Computed values

amorphous-phase InGaZnO4, O atom (bonded to 1 Ga and 2 Zn; 3.88 Å from the defect) at an O vacancy holding two H (charge 0; as two H on metals; the missing O was bonded to 2 In and 1 Zn; nearest metals In at 2.0 Å, In at 2.4 Å, Zn at 3.2 Å, Ga at 3.3 Å and Ga at 3.6 Å) by HSE06 on r²SCAN geometries (remark: such values missed their lab check; a learned potential made the glass) -> ¹⁷O quadrupole coupling constant (C_Q) 4.64 MHz